Computed values

With BEEF-vdW, we obtain for Ba2TiPdO6 [#225] a formation enthalpy of -2.31 eV atom⁻¹. With SCAN, we obtain for SrMgC4 [#65] a formation enthalpy of 0.11 eV atom⁻¹. With BLYP, we obtain for Pt2PdGa [Fmmm] (remark: doubtful: it includes the strain energy of another functional's geometry) a formation enthalpy of -0.33 eV atom⁻¹. Calculations on LaAuGaAl2 [#44] with mBEEF (remark: doubtful: it includes the strain energy of another functional's geometry) yield a formation enthalpy of -0.79 eV atom⁻¹. With DFT (LDA), we obtain for CaB2C2 [#58] a formation enthalpy of -0.22 eV atom⁻¹. Calculations on YIn2ScO6 [#1] with DFT-r2SCAN yield a formation enthalpy of -2.82 eV atom⁻¹. With rev-vdW-DF2, we obtain for WPt2Cu [#123] a formation enthalpy of -0.26 eV atom⁻¹. With r2SCAN+SOC, we obtain for Hf4AlPb [#97] a formation enthalpy of -0.21 eV atom⁻¹.